Computed values

compound; symmetry; case; theory; remark; result
cobalt nickel silicide Co2Ni3Si10; Immm; (001) biaxial strain, ε = +2.4%; r²SCAN; doubtful; strain energy per atom 15.26 meV per atom
C6H7N3O3; P21/c; +1.6% biaxial strain in the (001) plane, other dimensions held; PET-OMat-S+D3(BJ) (machine-learned potential); -; "strain energy per atom 0.772 meV per atom; mean in-plane stress σ∥ (positive = tensile) 0.802 GPa"